DFT results

| Formula | Case | Functional | Shortest O-Ir distance (adsorbate O, surface Ir) [Å] | Length of the O–O bond in the adsorbed state [Å] |
|---|---|---|---|---|
| CH2CHCH2-precovered Ir(211) (1.8 CH2CHCH2 per nm²) with adsorbed O2 | periodic surface cell of 1.09 square nanometres | rev-vdW-DF2 | 1.94 | 1.44 |